First-principles data

Q: What does GGA-PBEsol give for a neutral sulfur vacancy in Pb2SSe (R-3m) (28-atom cell, μi = μi(pure element)) (remark: doubtful)?
A: The E_form is 2.08 eV.

Q: What does WC give for a neutral Pb interstitial in rock-salt PbSe (Fm-3m) (32-atom cell, Pb-rich) (remark: doubtful)?
A: The E_form is 2.91 eV.

Task: estimate the GGA-PBEsol result for a neutral silicon vacancy in GeSiO4 (P21) (24-atom cell, μi = μi(pure element)).
Answer: E_form 15.37 eV

Q: What does r2SCAN meta-GGA give for a neutral tantalum vacancy (site 2 of 5) in Ta5NbC3 (P1) (36-atom cell, μi = μi(pure element))?
A: The E_form is 5.54 eV.

Q: What does r2SCAN meta-GGA give for a neutral aluminum vacancy in ScAlO3 (R-3) (40-atom cell, μi = μi(pure element)) (remark: doubtful: it includes the strain energy of another functional's geometry)?
A: The E_form is 13.32 eV.

Q: What does MACE-MPA-0+D3(BJ) (machine-learned potential) give for a neutral strontium vacancy in BaSrZrGeO6 (F-43m) (40-atom cell, μi = μi(pure element))?
A: The E_form is 7.42 eV.

Q: What does r2SCAN meta-GGA give for a neutral copper vacancy in Be4CuCd (F-43m) (24-atom cell, μi = μi(pure element)) (remark: doubtful: it includes the strain energy of another functional's geometry)?
A: The E_form is 0.99 eV.

Task: estimate the vdW-DF-cx result for a neutral tellurium vacancy (site 5 of 7) in Ge2Sb4SeTe7 (P1) (28-atom cell, μi = μi(pure element)) (remark: doubtful: it includes the strain energy of another functional's geometry).
Answer: E_form 1.47 eV

Q: What does SevenNet-l3i5 (machine-learned potential) give for a neutral oxygen vacancy (next to 3 Al and 1 Mg) in MgZnAl4O8 (F-43m) (28-atom cell, μi = μi(pure element))?
A: The E_form is 7.54 eV.

Q: What does GGA-PBEsol give for a neutral bismuth antisite on the arsenic site in BiInAsSb (R3m) (28-atom cell, μi = μi(pure element))?
A: The E_form is -0.05 eV.

Q: What does r2SCAN meta-GGA give for a neutral niobium antisite on the titanium site (next to 12 Co, 2 Nb and 2 Ti) in Ti2NbCo8Al (Pmm2) (24-atom cell, μi = μi(pure element)) (remark: doubtful: it includes the strain energy of another functional's geometry)?
A: The E_form is 0.64 eV.

Task: estimate the GGA-PBE result for a neutral germanium vacancy (next to 4 Ge) in Ge3C (P-4m2) (32-atom cell, Ge-rich growth conditions).
Answer: E_form -0.78 eV

Q: What does GFN1-xTB (tight binding) give for a neutral Ru vacancy in Ru (Fm-3m) (27-atom cell, from the pure elements)?
A: The E_form is 0.67 eV.

Task: estimate the PBE+D3 result for a neutral aluminum vacancy in layered alpha-LiAlO2 (28-atom cell, μi = μi(pure element)) (remark: doubtful: it includes the strain energy of another functional's geometry).
Answer: E_form 11.64 eV

Q: What does r2SCAN meta-GGA give for a neutral aluminum vacancy (next to 6 Al and 6 Ti) in TiAl2 (Cmcm) (36-atom cell, Ti-rich growth conditions) (remark: doubtful: it includes the strain energy of another functional's geometry)?
A: The E_form is 1.70 eV.

Task: estimate the revPBE result for a neutral phosphorus vacancy (next to 2 Al and 2 In) in InAl2P3 (Imm2) (30-atom cell, μi = μi(pure element)) (remark: doubtful: it includes the strain energy of another functional's geometry).
Answer: E_form 2.79 eV